{"formula": "BiZn2VO6", "sg": "Pnma, No. 62", "xc": "DFT-r2SCAN", "electronic dielectric permittivity εel (r2SCAN meta-GGA)": 4.52}
{"formula": "LiSiB", "sg": "F-43m", "xc": "a fit to the RPA's screening (on r2SCAN's bands)", "range-separation parameter [Å⁻¹]": 1.33}
{"formula": "In3Te2", "sg": "R-3m, No. 166", "case": "start: PBEsol", "xc": "G0W0 from PBEsol", "electron lifetime at 2 eV (G0W0 on PBEsol) [fs]": 10.1, "hot-electron inelastic scattering length at 2 eV by G0W0 starting from PBEsol [nm]": 8.9, "τh at 2 eV (G₀W₀, PBEsol starting point) [fs]": 6.9, "hole IMFP at 2 eV from PBEsol-based G0W0 [nm]": 4.0, "hot-electron inelastic scattering length at 5 eV by G0W0 starting from PBEsol [nm]": 2.0}
{"formula": "BaSn2Bi", "sg": "Cm, No. 8", "xc": "r2SCAN+rVV10", "magnetic moment per atom [μ_B/atom]": 0.00}
{"formula": "MgMn6Ge6", "sg": "Cmmm", "xc": "DFT-r2SCAN", "mass density [g/cm3]": 6.69, "energy relative to competing phases [meV atom⁻¹]": 57, "E_coh per atom [eV/atom]": 3.54, "N(EF) [per eV per atom]": 0.37}
{"formula": "Gd5Te7", "sg": "P-1, No. 2", "xc": "DFT-r2SCAN", "shear modulus [GPa]": 24, "E-modulus [GPa]": 58}
{"formula": "Ca3YPt4", "sg": "Pm, No. 6", "xc": "DFT-r2SCAN", "electrical resistivity of a square nanowire 8 nm wide at 300 K (r2SCAN) [μΩ·cm]": 23.3}
{"formula": "Ti3WN4", "sg": "Pm-3m, No. 221", "xc": "DFT-r2SCAN", "mean atomic volume [Å3/atom]": 9.6}
{"formula": "LaSc3Te6", "sg": "C2, No. 5", "case": "temperature: 300", "xc": "DFT-r2SCAN", "c-axis phonon thermal conductivity κph at T = 300 K (Boltzmann transport equation, r²SCAN meta-GGA) [W m-1 K-1]": 1.87}
{"formula": "PrCu2Si2", "sg": "I4/mmm", "xc": "r2SCAN+rVV10", "remark": "4f moments left out", "magnetic moment per atom [μ_B/atom]": 0.00}
{"formula": "ZnIn3AsSe4", "sg": "P1", "xc": "r2SCAN+rVV10", "shear modulus [GPa]": 20, "E-modulus [GPa]": 51}
{"formula": "Heusler Ni2ZrAl", "xc": "DFT-r2SCAN", "formation energy per atom [eV/atom]": -0.61}
{"formula": "half-Heusler YPdSb", "xc": "r2SCAN+rVV10", "mean atomic volume [Å3/atom]": 23.4}
{"formula": "Y4Zr3O12", "sg": "P-1, No. 2", "xc": "DFT-r2SCAN", "mass density [g/cm3]": 5.41, "energy relative to competing phases [meV atom⁻¹]": -13, "E_coh per atom [eV/atom]": 7.40}
{"formula": "Zr2Ag3", "sg": "P4/nmm, No. 129", "xc": "DFT-r2SCAN", "mass density [g/cm3]": 8.69, "energy relative to competing phases [meV atom⁻¹]": 15, "E_coh per atom [eV/atom]": 4.08, "N(EF) [per eV per atom]": 0.31}
{"formula": "Mg2HgTe3", "sg": "Cc", "xc": "r2SCAN with independent particles and G0W0's gap, at 589 nm", "birefringence at 589 nm (if below the direct band gap)": 0.053, "n at 589 nm (for ħω < direct Eg)": 2.71}